First-principles data

AlSc3GaN5 (Cm, #8); r2SCAN; ⟨d⟩ from the Ga site to its 6 NNs: 2.180 Å
ordered In0.5Ga0.5Se (R3m, #160), -2.4% biaxial strain in the (0001) plane; r2SCAN+D3(BJ); calculated minimum vertical band gap: 1.297 eV